Compound & Symmetry & Method & Result \\
\hline
CaY2Ag3 & P4/mmm, no. 123 & r2SCAN & number of electrons in occupied 4d states per Y atom 2.2; band center ε_4d − EF of occupied Y states -1.86 eV; number of electrons in occupied 4d states per Ag atom 9.8; band center ε_4d − EF of occupied Ag states -5.15 eV \\
FeU2Se5 & C2/c, no. 15 & r2SCAN & number of electrons in occupied 3d states per Fe atom 6.3; occupied Fe 3d band center relative to the valence band maximum -3.57 eV; number of electrons in occupied 6d states per U atom 2.3; number of electrons in occupied 5f states per U atom 2.9; occupied U 5f band center relative to the valence band maximum -0.85 eV; number of electrons in occupied 4p states per Se atom 4.5 \\
Na2HgMnBr6 & R3, no. 146 & r2SCAN+U+rVV10 & number of electrons in occupied 5d states per Hg atom 10; occupied Hg 5d band center relative to the valence band maximum -5.90 eV; number of electrons in occupied 3d states per Mn atom 5.2; occupied Mn 3d band center relative to the valence band maximum -3.33 eV; number of electrons in occupied 4p states per Br atom 5.6; occupied Br 4p band center relative to the valence band maximum -1.80 eV \\
Lu4CoB13 & P4/mnc, no. 128 & r2SCAN & number of electrons in occupied 5d states per Lu atom 2.2; band center ε_5d − EF of occupied Lu states -4.35 eV; number of electrons in occupied 4f states per Lu atom 14; band center ε_4f − EF of occupied Lu states -4.17 eV; number of electrons in occupied 3d states per Co atom 7.8; band center ε_3d − EF of occupied Co states -2.36 eV \\
HfPt5Si & P4/mmm, no. 123 & r2SCAN & number of electrons in occupied 5d states per Hf atom 2.9; band center ε_5d − EF of occupied Hf states -4.43 eV; number of electrons in occupied 5d states per Pt atom 9.0; band center ε_5d − EF of occupied Pt states -4.32 eV; number of electrons in occupied 3p states per Si atom 2.9; band center ε_3p − EF of occupied Si states -5.62 eV \\
Ba3SeS2 & Immm, no. 71 & r2SCAN+rVV10 & number of electrons in occupied 5p states per Ba atom 6.0; occupied Ba 5p band center relative to the valence band maximum -11.70 eV; number of electrons in occupied 4p states per Se atom 5.5; occupied Se 4p band center relative to the valence band maximum -0.72 eV; number of electrons in occupied 3p states per S atom 5.5; occupied S 3p band center relative to the valence band maximum -0.86 eV \\
FeCu4Au5 & P4/mmm & r2SCAN & number of electrons in occupied 3d states per Fe atom 6.6; band center ε_3d − EF of occupied Fe states -3.22 eV; number of electrons in occupied 3d states per Cu atom 9.8; band center ε_3d − EF of occupied Cu states -2.52 eV; number of electrons in occupied 5d states per Au atom 9.7; band center ε_5d − EF of occupied Au states -4.96 eV \\
C8H11Cl2CuN2 & P-1 & r2SCAN+rVV10 & number of electrons in occupied 2p states per N atom 3.3; occupied N 2p band center relative to the valence band maximum -6.40 eV; number of electrons in occupied 1s states per H atom 0.6; occupied H 1s band center relative to the valence band maximum -6.86 eV; number of electrons in occupied 3d states per Cu atom 9.6; occupied Cu 3d band center relative to the valence band maximum -1.20 eV \\